HSE06 on r2SCAN geometries predicts that a Zn atom (bonded to 4 O; 3.48 Å from the defect) at interstitial H (charge +1; as a hydroxyl; nearest metals Zn at 2.7 Å, Zn at 2.7 Å, Zn at 2.7 Å, Zn at 3.5 Å and In at 3.8 Å) in a-InGaZnO4 at a low density of 5.24 g/cm³ (remark: such values missed their lab check; a learned potential made the glass) has a nuclear quadrupole coupling constant C_Q of ⁶⁷Zn of 28.4 MHz.